{"compound": "Ag2Au2SbSn", "space_group": "P4mm", "method": "GGA-PBEsol", "remark": "doubtful: the cell and its end members may not have kept one structure", "alloy formation enthalpy from the P4mm parent compounds Ag4SnSb and Au4SnSb [meV atom⁻¹]": -52.42}